Calculated properties

1. monoclinic Cs<sub>2</sub>BaSrSi<sub>2</sub>Te<sub>6</sub> [C2]: DFT (r2SCAN) density 4.08 g/cm³, energy above competing phases 8 meV/atom, cohesive energy 3.49 eV/atom
2. monoclinic Zr<sub>2</sub>N<sub>2</sub>Te [C2/c]: DFT (r2SCAN) bulk modulus 74 GPa
3. tetragonal Be<sub>2</sub>SbI [I-42d]: DFT (r2SCAN) shear modulus 28 GPa, Young's modulus 69 GPa
4. tetragonal BaCuSF [P4/nmm]: an optimally tuned hybrid with spin-orbit coupling calculated band gap 3.33 eV [expt.: band gap = 3.2 eV (298 K, bulk sample, undoped)]
5. Ba3TeO6 [R-3]: hybrid DFT (HSE06) calculated band gap 4.42 eV
6. RbAu(OH)4 [I222]: r2SCAN+rVV10 energy of formation -1.03 eV per atom
7. SrSnTe2 [P-3m1]: hybrid DFT (HSE06) calculated band gap 0.96 eV
8. Sr2TiGeO6 [Fm-3m], interstitial Au: r2SCAN, against HSE06's band edges defect's donor level, below the conduction-band bottom 1.07 eV, defect's acceptor level, above the valence-band top 3.32 eV, defect's deepest level, from the nearer band edge 2.13 eV